Calculated properties

According to GGA-PBEsol, the (101̄0) surface of AlAg (#166) (4.2 Å film) has a surface energy σ of 1.06 J/m².
At the GGA-PBEsol level, Ga(Al) (next to 12 Al) in Al₇Ni (#139) (14.3% Ga) shows an electronic DOS in a window of about ±0.4 eV centered on the Fermi energy of 0.349 states/eV per atom.
According to optB88-vdW, P(O) (site 3 of 3) in Ti₂SrBaO₆ (#38) (4.17% P) has a net spin magnetisation per cell of 1 Bohr magnetons and a largest on-site spin moment of 0.533 Bohr magnetons.
At the PBE+D3(BJ) level, Te(I) (site 3 of 6) in CuI (#156) (16.7% Te) shows a calculated widest band gap in the vicinity of the Fermi level of 0.708 eV and a calculated gap between the highest occupied and lowest unoccupied levels of 0.000 eV. In the lab, undoped CuI (γ, F-43m) shows a band gap of 3.1 eV (direct).
According to HSE, a two-dimensional structure of Bi₂Sb₄Se₆Te₃ has a VBM depth below vacuum of 5.82 eV.
At the r2SCAN+D3(BJ) level, La(Pd)⁰ in Pd₂LaGe₂ (#139) (25-atom cell, from the pure elements) (remark: doubtful: it includes the strain energy of another functional's geometry) shows an E_form of 1.28 eV.
According to GGA-PBEsol, Al substituting for Ge (site 1 of 7) in PbGe7 (P3m1) (1 in 28) has a lattice parameter a of 4.096 Å, a cell parameter along the c axis of 13.67 Å, an average nearest-neighbor distance at the 4-coordinate dopant site of 2.470 Å and a lattice volume change on a per-atom basis of -0.037 %.
According to LDA, Va(Co)⁰ in NiCoSi₄ (#166) (24-atom cell, from the pure elements) has an E_form of 3.27 eV.
According to GGA-PBE, the (112̄0) surface of BiNaS₂ (#166) (4.1 Å film) has a VBM depth below vacuum of 4.95 eV.
At the LDA level, the (001) surface of pyrite-type NiS₂ (#205) (11.0 Å film) shows a work function Φ of 5.21 eV.
At the GGA-PBE level, a neutral Sc vacancy (site 1 of 2) in Sc4InGaN6 (C2/m) (24-atom cell) shows a calculated widest band gap in the vicinity of the Fermi level of 1.384 eV and a calculated gap between the highest occupied and lowest unoccupied levels of 0.000 eV.
At the HSE level, a two-dimensional structure of CaMg₂Cl₆ (#12) (2 layers) shows a calculated smallest valence-to-conduction band gap at the same k-point of 6.939 eV.
At the PET-OMAD-S (machine-learned potential) level, Ag₃LiI₄ (#215) shows a volume of 33.3 Å³/atom.
At the r²SCAN level, Zr₂CSi (#26) shows an enthalpy of formation of -0.52 eV per atom.
According to r²SCAN, the (100) surface of ordered Cd₀.₅Hg₀.₅S (#29) (10.8 Å film) has a surface energy σ of 0.29 J/m².
At the GGA-PBE level, Na(Zr) (site 1 of 2) in TiZr₂HfSi₄ (#6) (1 in 8) shows a ΔE_sub of 3.31 eV.